Computed values

DFT (r2SCAN) gives a neutral missing O atom in MnIrO4 (I4_1md) (O-rich growth conditions) a defect formation enthalpy ΔHf of 3.33 eV.
r2SCAN+rVV10 predicts that Fe5Ni (Cmmm) has a bulk modulus B0 of 191 GPa.